Calculated properties

At the PBEsol level, Y₂BiO₂ [I4/mmm, no. 139] (remark: without LO-TO splitting) shows a highest Γ-point phonon frequency of 535 cm⁻¹. At the r²SCAN level, Y₄Si₃Ge [Cm, no. 8] (remark: without LO-TO splitting) shows a highest Γ-point phonon frequency of 328 cm⁻¹. At the HSE06 level, LaZnGa [P4/nmm, no. 129] (remark: without LO-TO splitting) shows a highest Γ-point phonon frequency of 181 cm⁻¹. According to MACE-MPA-0 (machine-learned potential), Nb₅Mo [Cmmm, no. 65] (remark: without LO-TO splitting) has a highest Γ-point phonon frequency of 226 cm⁻¹. According to r²SCAN, MoAl [P4/mmm, no. 123] (remark: without LO-TO splitting) has a highest Γ-point phonon frequency of 344 cm⁻¹. At the PET-MAD-S 1.6 (machine-learned potential) level, Cd2Pb2ZnSe5 [R3m] (on the lattice of Cd2Hg2ZnSe5) (remark: without LO-TO splitting) shows a highest Γ-point phonon frequency of 242 cm⁻¹. At the r²SCAN level, Cd₂Zn₃O₅ [R3m, no. 160] (remark: without LO-TO splitting) shows a highest Γ-point phonon frequency of 578 cm⁻¹. According to PBEsol, MgHg₃ZnS₅ [R3m, no. 160] (remark: without LO-TO splitting) has a highest Γ-point phonon frequency of 365 cm⁻¹. According to r²SCAN, LuCu₄Au [F4̄3m, no. 216] (remark: without LO-TO splitting) has a highest Γ-point phonon frequency of 299 cm⁻¹. According to PBEsol, KCa₂InBr₆ [R3, no. 146] (using the KSr₂InBr₆ cell parameters) (remark: without LO-TO splitting) has a highest Γ-point phonon frequency of 177 cm⁻¹. According to PBEsol, LaIr [R3̄m, no. 166] (remark: without LO-TO splitting) has a highest Γ-point phonon frequency of 213 cm⁻¹. According to PBEsol, Zr₂Ti₂GeSi [P4mm, no. 99] (+2% (001) biaxial strain, out-of-plane dimension fixed) (remark: without LO-TO splitting) has a highest Γ-point phonon frequency of 332 cm⁻¹.